First-principles data

Crystal, System, Method, Remark, Anisotropic component (A∥ − A_iso)/2 of the ⁹¹Zr hyperfine tensor [MHz]
baddeleyite (ZrO2), "V_O–Ga_Zr, charge -2, spin 1/2, on the O site with 3 Zr at a mean 2.09 Å, about C1 symmetry, nucleus: Zr with 7 O at 2.05 to 2.28 Å, 3.38 Å from the atom with the most spin", hybrid DFT (HSE06), "hardly checked against measurements for such a metal; the orbital term is left out, and may be large; the isotropic part lacks core polarization", -1.44